Simulation summary

PET-MAD-S 1.6 (machine-learned potential) run on trigonal ordered Ge₀.₆₂₅Si₀.₃₇₅ (P3m1), under biaxial strain of +1% in the (0001) plane finished: lowest optical phonon at the zone centre (negative if imaginary) = 58.32 cm⁻¹